First-principles data

[the study of a defect in DD-RSH-CAM (with r2SCAN+rVV10's lattice and size correction)] InMg2SbO6 (space group R3), H_i: formation energy of interstitial H⁺ at the valence-band top, from H2 gas, by DD-RSH-CAM = -3.20 eV